Calculated properties

According to r2SCAN+rVV10, Nb3SeTe7W in R3m has a mean Bader atomic volume of niobium of 15.7 Å3, a mean Bader atomic volume of tungsten of 16.8 Å3, a mean Bader atomic volume of tellurium of 32.3 Å3 and a mean Bader atomic volume of selenium of 26.8 Å3.